Simulation summary

When SrZn₂ (P4/nmm) (with the lattice vectors of SrAl₂) is calculated with HSE, the density of states N(E) averaged over approximately EF ± 0.2 eV is 0.541 states/eV per atom.
When Ta₂Au₃ (P4/nmm) is calculated with vdW-DF2, the density of states N(E) averaged over approximately EF ± 0.2 eV is 0.789 states/eV per atom.